1. triclinic C₁₄H₁₂BrClOS (space group P1): r²SCAN with spin–orbit coupling valence spin splitting 0.00 meV, conduction spin splitting 0.00 meV